Computed values

Within ωB97M-V//r²SCAN+rVV10, bis(ethylcyclopentadienyl)ruthenium adsorbed on a full inhibitor layer of HCOOH (bound by HCOOH + OH* → CHO2* + H2O; 4.1 per nm²), less one molecule per cell, on amorphous SiO2 with 4.1×10¹⁴ OH/cm² (1.45 nm² supercell) (remark: not checked against measurements; one patch of a glass that a learned potential made; the slab has a lower form) is found to have a molecular ΔE_ads (negative for binding) of -0.95 eV. Within r²SCAN+rVV10, tetrakis(dimethylamido)titanium adsorbed on bare tungsten(110) (1.13 nm² supercell) is found to have a molecular ΔE_ads (negative for binding) of -3.84 eV. Bis(ethylcyclopentadienyl)ruthenium adsorbed on a full inhibitor layer of thiophene (bound by thiophene → C4H4S*; 2.5 per nm²), less one molecule per cell, on bare ruthenium(0001) (1.57 nm² supercell) was studied in r²SCAN+rVV10 (remark: not checked against measurements), where its molecular ΔE_ads (negative for binding) equals -1.21 eV. Tetrakis(dimethylamido)hafnium adsorbed on a full inhibitor layer of pivalic acid (bound by tBuCOOH + NH2* → C5H9O2* + NH3; 3.4 per nm²) on a-Si3N4 slab terminated by NH2 (4.3 nm⁻²) and NH (4.3 nm⁻²) (1.16 nm² supercell) was studied in ωB97M-V//r²SCAN+rVV10 (remark: not checked against measurements; one patch of a glass that a learned potential made; the slab has a lower form), where its molecular ΔE_ads (negative for binding) equals -0.76 eV. Within r²SCAN+rVV10, tetrakis(dimethylamido)molybdenum adsorbed on a full inhibitor layer of acetylacetone (enol) (bound by Hacac + OH* → C5H7O2* + H2O; 3.6 per nm²), less one molecule per cell, on amorphous Al2O3 with 7.2 OH per nm² (1.11 nm² cell) (remark: not checked against measurements; one patch of a glass that a learned potential made; the slab has a lower form) is found to have a molecular ΔE_ads (negative for binding) of -0.76 eV.